Q: What does r²SCAN+rVV10 give for YGaS3 (Ama2)?
A: The magnetic moment is 0.00 μB/atom.

Task: estimate the r2SCAN result for a neutral vacant Si site (Va_Si) in 51R-SiC (R3m) (Si-rich limit).
Answer: formation energy 7.56 eV

Task: estimate the HSE06 result for Cs2SnO3 (Cmc2_1).
Answer: magnetic moment 0.00 μB/atom

Task: estimate the r2SCAN result for CuMg23Cd7GaO32(110) (P1) (remark: may be polar).
Answer: surface energy 1.30 J/m2